According to r2SCAN, Zn4IrNi15 [P4/mmm] has a net magnetization of 0.43 T and a DOS spin polarization at E_F of -62 %.

According to r2SCAN, Pt4Ho3 [R-3] has a density of states at the Fermi energy of 0.33 per eV per atom.

According to r2SCAN+U shifted to the HSE06 gap, V4O3F9 [P1] has a computed absorption onset relative to the band gap of 0.52 eV, a direct-transition absorption onset at α = 10 × 10⁴ cm⁻¹ of 2.97 eV, an absorption coefficient at 589 nm from direct transitions of 0.00 per μm and a theoretical maximum power conversion efficiency of a 0.5 μm thick solar cell from direct absorption of 9.7 %.

According to r2SCAN+U+rVV10, CuFeI2Br2 [P1] has a copper 3d occupation number per atom of 9.8, a normalized first moment of the occupied Cu 3d projected density of states about the VBM of -1.01 eV, an iron 3d occupation number per atom of 6.1, a normalized first moment of the occupied Fe 3d projected density of states about the VBM of -5.94 eV, an iodine 5p occupation number per atom of 5.4 and a normalized first moment of the occupied I 5p projected density of states about the VBM of -2.26 eV.

According to r2SCAN, Al9Ca2Sr3 [R-3m] has an aluminum 3p occupation number per atom of 2.6 and an occupied Al 3p band center relative to the Fermi level of -2.48 eV.

At the HSE06 level, Tl3NpS3 [P21/m] shows a computed smallest direct gap of 0.80 eV.

According to r2SCAN, zirconium silicon sulfide [P4/nmm] has a Bader partial charge averaged over Zr sites of 1.80 e, a Bader partial charge averaged over Si sites of -0.60 e and a Bader partial charge averaged over S sites of -1.20 e.

According to r2SCAN, parakeldyshite (ZrNa2Si2O7) has a B/G of 1.54, a P-wave velocity V_P of 5.70 km/s, a transverse elastic wave velocity v_t of 3.37 km/s, an average sound velocity of 3.73 km/s, a Debye temp. of 480 K and a minimum lattice thermal conductivity κ_min of 1.3 W m-1 K-1.